Simulation summary

According to rev-vdW-DF2, the reaction SiClF2* → SiF2* + Cl* on Si-terminated MnP-type RhSi(011) (axes b < a < c) (remark: not checked against measurements) has a reaction energy for separately adsorbed reactants and products of -0.45 eV.

At the optB88-vdW//rev-vdW-DF2 level, the reaction Ru(cyclo[C(C(CH3)2)CHCHC(CH3)CHCH])(chd)* → Ru(chd)* + cyclo[C(C(CH3)2)CHCHC(CH3)CHCH]* on Ru(10-11) (chd: 1,3-cyclohexadiene) (remark: this method puts whole depositions too far uphill) shows a reaction energy for separately adsorbed reactants and products of -1.08 eV.

According to RPBE//r²SCAN+rVV10, the etch step (*Si)3SiBr + HBr(g) → (*Si)2SiBr2 + *SiH (HBr breaking the Si-Si back bond) on Si(111) covered by 1 ML Br (one per top Si atom) (1.15 nm² slab cell) (remark: not checked against measurements) has a ΔE_ads before reaction (negative if bound) of 0.06 eV and a reaction energy referenced to the separated reactants of 3.32 eV.

At the r2SCAN level, an interstitial gold atom in alpha-aluminium oxide (charge +1, atom: Al with 6 O at 1.80 to 1.94 Å and 2 Al at 2.31 to 2.32 Å, part of the defect) shows a ground-state partial charge on aluminum from Bader analysis of 2.48 e and a defect-induced change in the Bader charge on aluminum of -0.03 e.

At the ωB97X-D3(BJ) level, the exit-channel complex of the gas-phase GaF3 + H → GaF2 + HF abstraction (doublet state) shows a Ga–F distance (bond broken in the reaction) of 2.29 angstrom, a gallium-fluorine bond order from Mayer analysis for the bond that the reaction breaks of 0.23, a H-F internuclear distance for the bond formed in going from reactants to products of 0.96 angstrom and a MBO(H–F) for the bond formed during the reaction of 0.86.

At the RPBE level, hexagonal cobalt (Co) [P63/mmc] (isobaric, 4 GPa hydrostatic pressure) shows an a-axis length of 2.500 angstrom and a cell length c of 4.043 angstrom.

At the BEEF-vdW on rev-vdW-DF2 geometries level, an ordered monolayer of the thiol C8H18S (R-SH → RS* + ½ H2, R = octyl) on clean copper (111) surface (4.55 molecules per square nanometre, with 1 in the computational cell) (remark: this kind of calculation missed its lab check; without the metal adatoms that real thiolates bind; such changes were mostly too negative) shows a work function change upon coating of -0.90 eV.

At the rev-vdW-DF2//r²SCAN+rVV10 level, the reaction O-AlMe(OiPr)* + O3 → O-Al(OiPr)(CH2-OOOH)* (oxidant's insertion; following O-H* + AlMe2(OiPr) → O-AlMe(OiPr)* + CH4; the grafted Al is bonded to one O and one OH of the surface) on α-cristobalite SiO2(101) with 4.9 single silanols per nm² (1.63 nm² cell) (remark: not checked against measurements) shows an adsorption energy of the reactant before it reacts (negative values mean binding) of -0.36 eV, an energy of reaction, from isolated reactants to product of -1.60 eV and a ΔE_rxn from the separated reactants to the product, at the most favourable site found of -2.11 eV.

At the LAK on r²SCAN geometries level, a Ga atom (bonded to 5 O; 3.90 Å from the defect) at interstitial H (charge +1; as a hydroxyl; nearest metals Zn at 2.2 Å, Ga at 2.4 Å, Zn at 2.6 Å, Zn at 2.7 Å and In at 2.7 Å) in amorphous InGaZnO4 generated with a cooling rate of 270 K/ps (remark: such values missed their lab check; a learned potential made the glass) shows a ⁷¹Ga quadrupolar coupling constant C_Q of -17.7 MHz.

According to optB88-vdW on rev-vdW-DF2 geometries, an ordered monolayer of the phosphonic acid C11H25O3P (R-PO(OH)2 → RPO3H* + H*, R = undecyl, H* on a surface anion) on (-111) face of bare monoclinic ZrO2 (remark: not checked against measurements; a small difference, which magnifies errors; at one density or more, a proton has passed between the heads, so the equation gives their average form; at one density or more, protons moved, so the layer isn't quite the equation's product) has an energy change per molecule added on taking the packing density from 2.25 to 4.51 per nm² (negative if energy is released) of -3.1 eV.

According to RPBE//rev-vdW-DF2, CH2CCHCCH* on Al-terminated RuAl(100) (remark: the same calculation in rev-vdW-DF2 missed its lab check on binding energies) has a harmonic free energy of adsorption at 10 Pa and 200 °C of -0.24 eV, a harmonic free energy of adsorption at 10 Pa and 300 °C of 0.09 eV and a harmonic free energy of adsorption at 10 Pa and 400 °C of 0.41 eV.

According to a collision-limit estimate on PBE0-D3(BJ), the gas-phase reaction WCl5(NMe2) → WCl4(NMe2) + Cl (remark: not checked against measurements) has a log10(k∞,max/s⁻¹) at 200 °C of -7.1, a log10(k∞,max/s⁻¹) at 300 °C of -2.8 and a log10(k∞,max/s⁻¹) at 400 °C of 0.1.

According to r²SCAN with semicore states, a Zn atom (bonded to 4 O at 1.84 to 2.11 Å) in amorphous ternary oxide containing indium and zinc in a mole ratio of 1 to 5 (defect-free, melt-quenched sample 2) (remark: such values missed their lab check; a learned potential made the glass; the sign means little, as η is near 1) has a ⁶⁷Zn quadrupole coupling C_Q (eQV_zz/h) of -31.8 MHz.

At the r2SCAN level, TiN [Fm-3m] (in shear on (110) along [001], other stresses relaxed) (remark: past the first instability in r2SCAN) shows a relative change in shear-plane spacing at 31.5% shear strain of -0.9 %, a relative change in shear-plane spacing at 35% shear strain of -0.9 %, a relative change in shear-plane spacing at 38.5% shear strain of -0.2 %, a relative change in shear-plane spacing at 42% shear strain of 2.2 % and a relative change in shear-plane spacing at 45.5% shear strain of 4.9 %.

At the transition-state theory on ωB97M-V//r²SCAN+rVV10 level, the reaction C3H9OSi* + H2O → C3H10OSi + OH* at a full inhibitor layer of hexamethyldisilazane (bound by SiMe3(NHSiMe3) + H* → SiC3H9* + SiC3H11N; 2.5 per nm²) on amorphous HfO2 with 6.7 OH per nm² (1.19 nm² cell, gas at 10 Pa) (remark: r2SCAN+rVV10 missed its lab check on layers' densities and losses; one patch of a glass that a learned potential made) shows a log10 of net reaction events per site per second at 150 °C, disregarding competing reactions of -1.1, a log10 of net reaction events per site per second at 250 °C, disregarding competing reactions of -0.8, a log10 of net reaction events per site per second at 350 °C, disregarding competing reactions of -0.6 and a log10 of net reaction events per site per second at 450 °C, disregarding competing reactions of -0.4.

At the PBEsol + Boltzmann transport level, bcc W(110) with one surface W vacancy per cell (slab supercell with a 114 Å² surface area per side) (remark: the same calculation in r2SCAN missed its lab check) shows a complement of the specularity parameter, 1 - p (0 for specular scattering) of 0.380, a resistivity increase due to surface scattering times film thickness, per surface, for thick films, averaged over the direction of current flow of 5.11 μΩ cm nm, a resistivity increase due to surface scattering times film thickness, per surface, for thick films carrying current along [001] of 5.48 μΩ cm nm, a resistivity increase due to surface scattering times film thickness, per surface, for thick films carrying current along [1-10] of 4.74 μΩ cm nm, a defect cross-section for diffuse scattering of 36.4 Å² and an increase in ρt over the clean surface, normalized to 1 defect per nm² of 4.89 μΩ cm nm.

At the ωB97M-V/SMD//B3LYP-D4 with no outer waters and a literature proton hydration energy level, the aqueous half-reaction [WO2(OH)(H2O)3]⁺ + e⁻ ⇌ [WO(OH)3(H2O)2] (remark: this method missed its lab check; the method's mean absolute error on like measurements is 0.49 V) shows a standard electrode potential relative to the standard hydrogen electrode (SHE) of -0.08 V.

According to DD-PBE0, oxygen interstitial (O_i) in amorphous In-Zn oxide with In:Zn = 1:2 (at a site where it rests at charge 0 as a peroxide ion, with O bonded to Zn at 1.97 Å, In at 2.09 Å, and O bonded to Zn at 2.06 Å, Zn at 2.12 Å, Zn at 2.18 Å) (remark: a learned potential made the glass; not checked against measurements, and a related check on crystals missed; a single hole may be bound too weakly; one site in one model; a lower form of another sort isn't counted) has a trap depth Ec − Et (-/0) of 0.43 eV, a trap depth Ec − Et (2-/-) of 1.02 eV, an acceptor ionization energy (-/0) of 2.27 eV and a trap level Et − Ev (2-/-) of 1.68 eV.

According to PBEsol on r²SCAN geometries, vacancy-assisted magnesium migration in hexagonal tantalum disilicide (TaSi2) [P6222] (substituting for Si, as a complex with a vacant Si site) (remark: not checked against measurements) has a solute–vacancy binding energy (positive = attractive) of 0.09 eV.

According to HSE06 on r²SCAN+rVV10 geometries, a substitutional Mg–Hf pair on Al sites at the 180° (11-20) domain wall of wurtzite AlN (armchair-type inversion boundary, defect complex of charge 0 at fractional coordinates (0.333, 0.667, 0) and (-0.667, -0.333, 0) of the nonpolar parent phase, one per 107 Å² of wall) (remark: not checked against measurements) has an Eb to the domain wall (positive if attractive) of -0.002 eV and an energy difference between the two domains (absolute value) of 0.000 eV.

According to B2GP-PLYP-D3(BJ)//ωB97X-D3(BJ), the gas-phase dissociative ionization e⁻ + SeH(tBu) → Se(tBu) + H⁺ + 2 e⁻ (remark: not checked against measurements) has a thermochemical threshold at 0 K of 16.71 eV.

According to LAK on r²SCAN geometries, a Ga atom (bonded to 5 O; 2.61 Å from the defect) at interstitial H (charge +1; as a hydroxyl; nearest metals Ga at 2.4 Å, Ga at 2.5 Å, Ga at 2.6 Å, Ga at 2.7 Å and Ga at 3.2 Å) in Ga2O3 in the amorphous state (remark: such values missed their lab check; a learned potential made the glass) has a ⁷¹Ga quadrupolar coupling constant C_Q of 14.7 MHz.

According to r²SCAN on r²SCAN+rVV10 geometries, the reaction Si-O + H2 → Si-H + H-O of one molecule with one Si-O bond in organosilicate glass (SiCOH) with one methyl group to three Si (modelled as Si30C10O55H30) (at one 1.61 Å bond picked as typical, with the attacked Si bonded to 4 O, and the leaving O to 2 Si at an angle of 142° to the bond) (remark: not checked against measurements; the glass is a bond-switching model) has an energy of the molecular precursor state relative to the gas-phase molecule plus the empty glass of -0.03 eV.

According to LDA, layered hexagonal (held flat) Al0.67Sc0.33N with Hf on 12.5% of the cation sites and compensating vacancies on 4.17% of the cation sites (stress-free, one quasi-random Al24Sc16Hf6N48 cell) (remark: not checked against measurements) has an a-axis lattice parameter of 3.467 angstrom and a cell length c of 4.309 angstrom.